NiSi (Pmmn), Co substituting for Ni, 1 in 16 by PET-OMat-S (machine-learned potential) → substitutional energy -0.10 eV
fergusonite LuTaO4 (C2/c, monoclinic), Ni substitutional on Ta (Ni_Ta), sublattice concentration 1/4 by r²SCAN → substitutional energy 10.84 eV
sulphotsumoite (Bi₃Te₂S), Al-for-Bi substitution (next to 3 S), 1 in 18 by BEEF-vdW → substitutional energy -0.77 eV
Sc6SbAs3S2 (P-1), W substituting for Sc (next to 3 As, 2 S and 1 Sb), 1 in 18 by r²SCAN+SOC (remark: doubtful: it includes the strain energy of another functional's geometry) → substitutional energy 4.90 eV
Hg4SeTe3 (Pmn2_1, orthorhombic), Cl substitutional on Se (Cl_Se), sublattice concentration 1/4 by HSE06 (remark: doubtful) → substitutional energy 0.19 eV
laitakarite (Bi4Se3) (R-3m, rhombohedral), Te substitutional on Se (Te_Se) (3-fold site), sublattice concentration 1/12 by HSE06+D3(BJ) → substitutional energy 0.25 eV
Ti3AlC (R-3m, rhombohedral), Bi substitutional on Ti (Bi_Ti), sublattice concentration 1/21 by r²SCAN+SOC (remark: doubtful: it includes the strain energy of another functional's geometry) → substitutional energy 5.53 eV
YSc2 (P-3m1, trigonal), Hf substitutional on Y (Hf_Y), sublattice concentration 1/9 by PBEsol → substitutional energy 0.15 eV
fergusonite LuNbO4 (C2/c), Cd substituting for Lu, 1 in 4 by HSE06 (remark: doubtful: the cell isn't fully relaxed) → substitutional energy 9.63 eV
Ba2TiRuO6 (Cmmm, orthorhombic), K substitutional on Ba (K_Ba), sublattice concentration 1/6 by r²SCAN+D3(BJ) (remark: doubtful: it includes the strain energy of another functional's geometry) → substitutional energy 3.31 eV
alpha′-Ag3In, Ru substitutional on Ag (Ru_Ag), sublattice concentration 1/24 by optB86b-vdW (remark: doubtful: it includes the strain energy of another functional's geometry) → substitutional energy 1.05 eV
VCo2Ga3 (P4/mmm, tetragonal), Hg substitutional on Ga (Hg_Ga) (13-fold site), sublattice concentration 1/12 by SevenNet-0 (machine-learned potential) → substitutional energy 1.64 eV
Pt3Ni5 (Cmmm), Au substituting for Pt (next to 8 Ni and 4 Pt), 1 in 12 by PBEsol → substitutional energy 0.52 eV
Ga3Al5N7P (P3m1, trigonal), Si substitutional on Al (Si_Al) (site 2 of 5), sublattice concentration 1/15 by PET-OMat-S (machine-learned potential) → substitutional energy 1.82 eV
zircon-type LaVO4, Au substitutional on vanadium (Au_V), sublattice concentration 1/6 by PBEsol → substitutional energy 12.08 eV
rhombohedral KNbO3, Ag substitutional on Nb (Ag_Nb), sublattice concentration 1/7 by HSE06 (remark: doubtful: it includes the strain energy of another functional's geometry) → substitutional energy 14.53 eV
Hf2MoPtSi2 (Pmn2_1, orthorhombic), vanadium substitutional on Hf (9-fold site), sublattice concentration 1/8 by PET-OMat-S (machine-learned potential) → substitutional energy 1.37 eV
linzhiite (FeSi2), Pt substitutional on Si (Pt_Si), sublattice concentration 1/16 by PBEsol → substitutional energy 0.33 eV
MgCuSb (Pnma, orthorhombic), Bi substitutional on Sb (Bi_Sb), sublattice concentration 1/16 by r²SCAN → substitutional energy 0.61 eV
Ruddlesden-Popper Ba2SnO4 (I4/mmm), Li substituting for Sn, 1 in 5 by MACE-MPA-0+D3(BJ) (machine-learned potential) → substitutional energy 4.68 eV
Ba2ZnSi2O7 (C2/c, monoclinic), S substitutional on O (S_O) (site 4 of 4), sublattice concentration 1/14 by PBEsol → substitutional energy 3.16 eV
PdSnSe4 (C2/m), Te substituting for Se (next to 2 Pd and 1 Sn), 1 in 24 by SCAN+rVV10 → substitutional energy 0.16 eV
body-centered cubic Au, Sb on a lattice site (Sb_Au), sublattice concentration 1/32 by r²SCAN → substitutional energy 0.66 eV
Hf2ZrSnSe8 (P2/m, monoclinic), As substitutional on Se (As_Se) (site 3 of 4), sublattice concentration 1/16 by r²SCAN+D3(BJ) → substitutional energy 1.85 eV
AgCrTiS4 (P2/m, monoclinic), Ni substitutional on Cr (Ni_Cr), sublattice concentration 1/4 by PBEsol → substitutional energy 1.28 eV
SrIrBN (P4/nmm, tetragonal), P substitutional on N (P_N), sublattice concentration 1/8 by mBEEF (remark: doubtful: it includes the strain energy of another functional's geometry) → substitutional energy 2.19 eV
Ta2Mo3C2N3 (P3m1, trigonal), Nb substitutional on Mo (Nb_Mo) (site 1 of 3), sublattice concentration 1/12 by PBEsol → substitutional energy -1.03 eV
Ba3W2O9 (R-3c, rhombohedral), Sc substitutional on Ba (Sc_Ba), sublattice concentration 1/6 by WC (remark: doubtful: it includes the strain energy of another functional's geometry) → substitutional energy 2.70 eV
Mg2SiO4 (P-3m1, trigonal), Na substitutional on Mg (Na_Mg) (site 1 of 2), sublattice concentration 1/12 by vdW-DF-cx (remark: doubtful: it includes the strain energy of another functional's geometry) → substitutional energy 4.29 eV
CsLi2YBr6 (P1, triclinic), Cd substitutional on Li (Cd_Li) (site 2 of 2), sublattice concentration 1/6 by r²SCAN+D3(BJ) (remark: doubtful: it includes the strain energy of another functional's geometry) → substitutional energy 3.18 eV
MgGeAs2 (I-42d, tetragonal), Cu substitutional on Ge (Cu_Ge), sublattice concentration 1/10 by r²SCAN+rVV10 → substitutional energy 2.25 eV
Ba2Pt4Ga3Sb (C222, orthorhombic), Zn substitutional on Pt (Zn_Pt) (site 1 of 3), sublattice concentration 1/12 by PET-OMAD-S (machine-learned potential) → substitutional energy 0.98 eV